| Crystal | Space group | System | experiment | Method | Remark | Ionization potential [eV] |
|---|---|---|---|---|---|---|
| rhombohedral CdInSbSe | R3m, No. 160 | (11-20)-oriented surface, 13.4 Å film | - | TASK | - | 5.12 |
| orthorhombic BaScAuS3 | Cmcm, No. 63 | (110)-oriented surface, 7.6 Å film | - | DFT-r2SCAN | - | 5.21 |
| Rb2AuCuTe2 | - | (100)-oriented film, about 8 Å thick (on the ordered crystal's own axes), with Cs for the outermost Rb | - | HISS | - | 3.97 |
| rhombohedral Fr2HCl | R-3m, No. 166 | (10-10)-oriented surface, 8.2 Å film | - | DFT-HSE06 | - | 3.42 |
| AcAt3 | - | (0001)-oriented film, about 12 Å thick, with I for the outermost At | - | DFT-HSE06 | - | 6.04 |
| trigonal SrGa2Si2 | P-3m1, No. 164 | (11-20)-oriented surface, 8.4 Å film | - | DFT-HSE06 | - | 3.44 |
| monoclinic Y2Cu2O5 | C2/m, No. 12 | (010)-oriented surface, 5.8 Å film | - | r²SCAN+rVV10+SOC | - | 4.34 |
| monoclinic Pb3S2I2 | C2/m, No. 12 | (001)-oriented surface, 16.2 Å film | - | HLE17 | - | 6.93 |
| rhombohedral Tl3AsSe3 | R3m, No. 160 | (11-20)-oriented surface, 14.7 Å film | - | DFT-r2SCAN | - | 4.80 |
| CrPO5 | - | nanosheet | - | HSE12s | - | 9.55 |
| orthorhombic Ga2BN2P | Imm2, No. 44 | (100)-oriented surface, 9.6 Å film | - | DFT-PBEsol | - | 5.37 |
| CsNaZnS2 | - | (001)-oriented film, about 8 Å thick (on the ordered crystal's own axes) | - | DFT-PBEsol | - | 4.37 |
| orthorhombic YSc2N3 | Cmcm, No. 63 | (100)-oriented surface, 5.7 Å film | - | r²SCAN+D3(BJ) | - | 3.71 |
| tetragonal Pb3SnSe4 | I4/mmm, No. 139 | (100)-oriented surface, 9.1 Å film | - | DFT-r2SCAN | - | 4.27 |
| monoclinic NbVO5 | P2_1/m, No. 11 | (010)-oriented surface, 7.4 Å film | - | DFT-PBEsol | - | 6.80 |
| orthorhombic Ag2CdGeSe2Te2 | Fmm2, No. 42 | (110)-oriented surface, 6.1 Å film | - | DFT-PBEsol | - | 5.23 |
| ThZrTiO6 | Cm | (010) surface, 7.8 Å film | - | DFT-r2SCAN | - | 6.39 |
| orthorhombic VGaO3 | Cmcm, No. 63 | (010)-oriented surface, 6.0 Å film | - | DFT-HSE06 | not the ground state | 5.40 |
| monoclinic Hf4ZrS8Te2 | C2/m, No. 12 | nanosheet, 1 layer | - | DFT-r2SCAN | - | 5.29 |
| rhombohedral ZnSiO3 | R3m, No. 160 | (11-20)-oriented surface, 11.0 Å film | - | optPBE-vdW | - | 7.10 |
| tetragonal TlGaSe2 | I4/mcm, No. 140 | (100)-oriented surface, 4.0 Å film | - | MS1 | - | 5.69 |
| monoclinic In2HfSiO7 | Cm, No. 8 | (010)-oriented surface, 4.4 Å film | - | HISS | - | 7.81 |
| tetragonal Sc2InAlN4 | P4/mmm, No. 123 | (110)-oriented surface, 6.7 Å film | - | HSE12 | - | 4.62 |
| NaLiZnTe2 | P3m1 | (11-20) surface, 8.8 Å film | - | DFT-r2SCAN | - | 5.20 |
| monoclinic ordered InSe0.75S0.25 | Pm, No. 6 | nanosheet, 2 layers | - | N12 | doubtful | 5.63 |
| trigonal MgHgBeS3 | P3m1, No. 156 | (11-20)-oriented surface, 7.7 Å film | - | r²SCAN+rVV10 | - | 6.05 |
| monoclinic Ga6Te4SeS | Cm, No. 8 | nanosheet, 1 layer | - | N12 | doubtful | 5.06 |
| SrWGaO5 | C2/c | (010) surface, 9.1 Å film | - | DFT-HSE06 | - | 6.09 |
| orthorhombic In4GaP4As | Imm2, No. 44 | (100)-oriented surface, 6.2 Å film | - | TM | - | 5.06 |
| rhombohedral AgAlS2 | R-3m, No. 166 | (11-20)-oriented surface, 12.3 Å film | - | DFT-r2SCAN | - | 6.06 |
| PbSbO2I | - | (110)-oriented film, about 11 Å thick (on the ordered crystal's own axes) | - | DFT-PBEsol | - | 5.87 |
| tetragonal AlSb | P4_2/mnm, No. 136 | (100)-oriented surface, 11.2 Å film | AlSb (phase not stated): ionisation energy = 5.22 eV (photothreshold) | DFT-HSE06 | - | 5.35 |